We ran MACE-MPA-0 (machine-learned potential) on PdPtFe2 (P4/mmm) and found that its shear modulus (Hill average) is 79.45 GPa, its Young's modulus (Hill average) is 208.6 GPa, its elastic constant C11 is 265.7 GPa, its elastic constant C12 is 160.7 GPa, its elastic constant C13 is 148.5 GPa and its elastic constant C33 is 233.2 GPa. We ran EAM (force field) on PtW2 (Fm-3m) and found that its shear modulus (Hill average) is 31.78 GPa, its Young's modulus (Hill average) is 90.72 GPa, its elastic constant C11 is 261.2 GPa, its elastic constant C12 is 181.8 GPa, its elastic constant C44 is 27.37 GPa and its Poisson's ratio (Hill average) is 0.427. When rock-salt PbSe (Fm-3m) is calculated with PET-OMat-S (machine-learned potential), the shear modulus (Hill average) is 22.38 GPa, the Young's modulus (Hill average) is 57.11 GPa, the elastic constant C11 is 105.9 GPa, the elastic constant C12 is 10.76 GPa, the elastic constant C44 is 12.78 GPa and the Poisson's ratio (Hill average) is 0.276. Experimentally, it has a shear modulus of 25.4 GPa, a Young's modulus of 66.9 GPa (clausthalite), a C11 of 124 GPa (300 K), a C12 of 19.3 GPa (rock salt, 298 K), a C44 of 16.42 GPa (rock salt, 195.8 K) and a Poisson's ratio of 0.28. We ran PET-OMat-S (machine-learned potential) on AlCu (P4/mmm) (remark: doubtful: it relaxed to a cell whose proportions differ from the given one's by over 8%) and found that its shear modulus (Hill average) is 38.38 GPa, its Young's modulus (Hill average) is 103.3 GPa, its elastic constant C11 is 163.3 GPa, its elastic constant C12 is 99.25 GPa, its elastic constant C13 is 94.38 GPa and its elastic constant C33 is 119.6 GPa. In experiments on AlCu (body-centred orthorhombic), the Young's modulus is 138 GPa. We ran MACE-MPA-0 (machine-learned potential) on Ga2NP (P3m1) and found that its shear modulus (Hill average) is 36.18 GPa, its Young's modulus (Hill average) is 92.08 GPa, its elastic constant C11 is 115.4 GPa, its elastic constant C12 is 40.08 GPa, its elastic constant C13 is 40.28 GPa and its elastic constant C33 is 136.8 GPa. We ran LDA on ordered GeS0.5Se0.5 (Pmc21) and found that its shear modulus (Hill average) is 29.22 GPa, its Young's modulus (Hill average) is 71.60 GPa and its Poisson's ratio (Hill average) is 0.225. When ilmenite NaSbO3 (R-3) is calculated with GGA-PBEsol, the shear modulus (Hill average) is 37.42 GPa, the Young's modulus (Hill average) is 96.84 GPa, the elastic constant C11 is 206.7 GPa, the elastic constant C12 is 94.01 GPa and the elastic constant C13 is 26.96 GPa. When In2GaN3 (P-3m1) (keeping the AlIn2N3 lattice) is calculated with GGA-PBE, the shear modulus (Hill average) is 104.7 GPa, the Young's modulus (Hill average) is 268.6 GPa, the elastic constant C11 is 349.7 GPa, the elastic constant C12 is 156.3 GPa and the elastic constant C13 is 108.5 GPa. When cubic perovskite KMnF3 (Pm-3m) is calculated with GGA-PBEsol, the shear modulus (Hill average) is 28.50 GPa, the Young's modulus (Hill average) is 75.28 GPa, the largest spin moment on one atom is 4.070 μB, the Poisson's ratio (Hill average) is 0.321, the longitudinal speed of sound in a polycrystal is 5.570 km/s and the transverse speed of sound in a polycrystal is 2.860 km/s. Experimentally, it has a shear modulus of 30.96 GPa (cubic perovskite, 298 K, Hill average of single-crystal elastic constants, ultrasonic pulse), an ordered moment of 5.1 μB (perovskite, for Mn, neutron diffraction), a Poisson's ratio of 0.294 (cubic perovskite, 298 K, Hill average of single-crystal elastic constants, ultrasonic pulse), a longitudinal speed of sound of 5.581 km/s (perovskite, single crystal, 298 K, Hill average of single-crystal constants, ultrasonic pulse) and a transverse speed of sound of 3.014 km/s (perovskite, single crystal, 298 K, Hill average of single-crystal constants, ultrasonic pulse). When Ba2HfTiO6 (Fm-3m) is calculated with GGA-PBE, the shear modulus (Hill average) is 101.7 GPa, the Young's modulus (Hill average) is 251.9 GPa, the elastic constant C11 is 292.9 GPa, the elastic constant C12 is 94.81 GPa and the elastic constant C44 is 103.4 GPa. When Zr2Nb2C3N (R-3m) is calculated with PET-MAD-S 1.6 (machine-learned potential), the shear modulus (Hill average) is 146.4 GPa, the Young's modulus (Hill average) is 363.8 GPa, the elastic constant C11 is 433.8 GPa, the elastic constant C12 is 131.6 GPa, the elastic constant C13 is 152.0 GPa and the elastic constant C33 is 382.8 GPa. We ran PET-OMat-S (machine-learned potential) on HfNiLi2S4 (P2/m) and found that its shear modulus (Hill average) is 30.65 GPa and its Young's modulus (Hill average) is 76.67 GPa.